crystal & symmetry & functional & incompressibility [GPa] \\
\hline
Ca$_2$NiPt$_3$Al$_4$ & P$\bar{4}$m2, No. 115 & r²SCAN & 108 \\